{"compound": "SnS2", "space_group": "Fd-3m", "method": "DFT (PBE)", "lattice constant a [Å]": 10.54, "density [g/cm³]": 4.144, "mean distance to the nearest neighbour [Å]": 2.602, "shortest distance between two atoms [Å]": 2.602, "measured": "SnS2 (berndtite, P-3m1): density = 4.5 g/cm³ (synthetic)"}
{"compound": "Ni3O4", "space_group": "I41/amd, #141", "method": "DFT (PBEsol)", "remark": "doubtful", "lattice constant a [Å]": 5.678, "lattice constant c [Å]": 8.026}
{"compound": "VTa2NbO8", "space_group": "Cmm2, #35", "method": "DFT (PBE)", "lattice constant a [Å]": 6.778, "lattice constant b [Å]": 6.850, "lattice constant c [Å]": 6.050}
{"compound": "HfZrS3Se", "space_group": "P3m1, #156", "system": "point defect Cl_{S} (site 3 of 3), substitution level 1/12", "method": "r2SCAN+D3(BJ)", "lattice constant a [Å]": 3.658, "lattice constant c [Å]": 11.94, "mean distance from the doped site to its 3 nearest neighbours [Å]": 2.673, "change in volume per atom [%]": -0.318}
{"compound": "ordered As2Se0.5S0.5", "space_group": "P3m1, #156", "system": "point defect Br_{Se} (site 2 of 2), substitution level 1/6", "method": "rev-vdW-DF2", "lattice constant a [Å]": 3.716, "lattice constant c [Å]": 21.83, "mean distance from the doped site to its 3 nearest neighbours [Å]": 2.917, "change in volume per atom [%]": 1.583}
{"compound": "Cd3ZnS4", "space_group": "P3m1", "method": "DFT (PBEsol)", "lattice constant a [Å]": 4.031, "lattice constant c [Å]": 13.29}
{"compound": "ZrVMnOs", "space_group": "F-43m, #216", "method": "DFT (PBE)", "lattice constant a [Å]": 6.200, "density [g/cm³]": 10.80, "mean distance to the nearest neighbour [Å]": 2.684, "shortest distance between two atoms [Å]": 2.684}
{"compound": "GeSb2S4", "space_group": "R3m, #160", "method": "rev-vdW-DF2", "lattice constant a [Å]": 3.865, "lattice constant c [Å]": 37.65}
{"compound": "AuCu3Sn4", "space_group": "P2/m, #10", "method": "DFT (PBE)", "lattice constant a [Å]": 5.218, "lattice constant b [Å]": 4.269, "lattice constant c [Å]": 7.359}
{"compound": "Ga3As2Sb", "space_group": "Imm2, #44", "method": "DFT (PBEsol)", "lattice constant a [Å]": 4.116, "lattice constant b [Å]": 12.32, "lattice constant c [Å]": 5.801, "density [g/cm³]": 5.425, "mean distance to the nearest neighbour [Å]": 2.480, "shortest distance between two atoms [Å]": 2.455}
{"compound": "Mo3CrN4", "space_group": "P-6m2, #187", "method": "DFT (PBEsol)", "lattice constant a [Å]": 2.789, "lattice constant c [Å]": 11.08, "density [g/cm³]": 8.808, "mean distance to the nearest neighbour [Å]": 2.096, "shortest distance between two atoms [Å]": 2.036}
{"compound": "cubic scandium nitride", "system": "point defect S_{N}, 3.7% S substitution", "method": "DFT (PBE)", "lattice constant a [Å]": 4.539, "mean distance from the doped site to its 6 nearest neighbours [Å]": 2.429, "change in volume per atom [%]": 1.822}
{"compound": "SnPtS2Se2", "space_group": "P3m1, #156", "system": "point defect As_{Se} (site 1 of 4), substitution level 1/12", "method": "r2SCAN+D3(BJ)", "lattice constant a [Å]": 3.696, "lattice constant c [Å]": 22.59, "mean distance from the doped site to its 3 nearest neighbours [Å]": 2.441, "change in volume per atom [%]": -1.219}
{"compound": "Al2SbBi", "space_group": "P-4m2", "system": "Se substituting for Bi, 12.5% Se", "method": "DFT-LDA", "lattice constant a [Å]": 4.370, "lattice constant c [Å]": 6.210, "mean distance from the doped site to its 4 nearest neighbours [Å]": 2.586, "change in volume per atom [%]": -1.101}
{"compound": "chromium monocarbide (CrC)", "space_group": "Fm-3m, #225", "method": "DFT (PBE)", "lattice constant a [Å]": 4.102, "measured": "a = 4.03 Å (NaCl type)"}
{"compound": "WMo7N8", "space_group": "P-6m2", "system": "B substituting for N (site 4 of 4), 12.5% B", "method": "DFT (PBEsol)", "lattice constant a [Å]": 2.846, "lattice constant c [Å]": 22.79, "mean distance from the doped site to its 6 nearest neighbours [Å]": 2.213, "change in volume per atom [%]": 1.536}